rVV10 gives B substituting for Se in a sheet of Pd2Te2SeS (1 in 4) a density of states within about 0.4 eV of the Fermi energy of 0.537 states/eV per atom.
HSE06 predicts that a neutral Sb-on-Sn antisite in Pd<sub>3</sub>AuSn<sub>2</sub>Sb<sub>6</sub> (R-3) (periodic cell with 24 atoms) has a density of states within about 0.4 eV of the Fermi energy of 0.342 states/eV per atom.
HSE06 gives a neutral Mg interstitial in Mg<sub>2</sub>YSnN (P4/mmm) (periodic cell with 30 atoms) a density of states within about 0.4 eV of the Fermi energy of 0.183 states/eV per atom.
rVV10 predicts that vanadium incorporated on the Pt sublattice (site 2 of 2) in Hf<sub>2</sub>Pt<sub>2</sub>Se<sub>3</sub>Te<sub>5</sub> (P1) (1/4 substitution) (remark: doubtful: two programs disagree under rVV10) has a density of states within about 0.4 eV of the Fermi energy of 0.346 states/eV per atom, a net magnetic moment of the simulation cell (spin only) of 1.165 μ_B and a largest atomic spin magnetic moment of 1.366 μ_B.